Computed values

r2SCAN+rVV10 gives the (010) surface of NaGaBr4 in Pnma (ending in half a plane of Br over NaGaBr2, from the bulk band edges) a conduction band minimum below the vacuum level of 3.60 eV.
r2SCAN+rVV10 gives the (101) C₂₈H₂₄CoN₄O₁₀ surface in No. 2 (H termination above H₂O (out of H₃O), H₂O (out of H₂ON), CON (out of C₂ON), C, CH (out of CH₂O) and C, from the bulk band edges) a conduction band minimum below the vacuum level of 3.97 eV.
r2SCAN meta-GGA predicts that the (101) T′-Nd₂CuO₄ surface in No. 139 (O termination above Nd, from the bulk band edges) (remark: 4f levels left out) has a conduction band minimum below the vacuum level of 4.59 eV.
HSE06 hybrid DFT gives the (001) KNdGeS₄ surface in No. 4 (K termination above S, from the bulk band edges) (remark: 4f levels left out) a conduction band minimum below the vacuum level of 1.54 eV.
HSE06 hybrid DFT predicts that the (10-10) RhTe₆Br₃ surface in No. 167 (Br termination above Te, Te, Te and RhBr, from the bulk band edges) has a conduction band minimum below the vacuum level of 4.67 eV.
HSE06 hybrid DFT gives the (001) ordered CdTe₀.₅S₀.₅ surface in No. 122 (half a layer of Cd termination above TeS, from the bulk band edges) a conduction band minimum below the vacuum level of 4.09 eV.
HSE06 hybrid DFT gives the (001) NaHSeO₄ surface in No. 14 (Na termination above O, from the bulk band edges) a conduction band minimum below the vacuum level of 2.12 eV.
HSE06 hybrid DFT predicts that the (001) surface of BaHfTe3 in Pnma (ending in Te over Ba, from the bulk band edges) has a conduction band minimum below the vacuum level of 3.92 eV.
r2SCAN meta-GGA predicts that the (110) antifluorite Be₂C surface (Be₂C termination above Be₂C, from the bulk band edges) has a conduction band minimum below the vacuum level of 3.18 eV.
HSE06 hybrid DFT predicts that the (11-1) CaMg₅Se₆ surface in No. 12 (Se termination above 2 Mg, from the bulk band edges) has a conduction band minimum below the vacuum level of 3.58 eV.
HSE06 hybrid DFT gives the (10-10) 2H-ZnSe surface (ZnSe termination above ZnSe, from the bulk band edges) a conduction band minimum below the vacuum level of 3.83 eV. As measured, ZnSe (cubic, F-43m) has an electron affinity of 4.09 eV.
HSE06 hybrid DFT gives the (100) ZnSc₂Se₄ surface in No. 227 (half a layer of Zn termination above Sc₂Se₄, from the bulk band edges) a conduction band minimum below the vacuum level of 5.14 eV.
r2SCAN+rVV10 predicts that the (11-20) CdAlSbS surface in No. 160 (CdAlSbS termination above CdAlSbS, from the bulk band edges) has a conduction band minimum below the vacuum level of 4.46 eV.
r2SCAN+U predicts that the (10-14) GaCr(BO₃)₂ surface in No. 148 (2 O termination above GaCrB₂O₂, from the bulk band edges) has a conduction band minimum below the vacuum level of 3.92 eV.
HSE06 hybrid DFT predicts that the (010) surface of K2CdSb(SH)S3 in P-1 (ending in K over K and S, from the bulk band edges) has a conduction band minimum below the vacuum level of 1.29 eV.
HSE06 hybrid DFT predicts that the (100) CsSeCN surface in No. 62 (Se termination above C (out of CsC), N, Cs (out of CsC) and Se, from the bulk band edges) has a conduction band minimum below the vacuum level of 2.27 eV.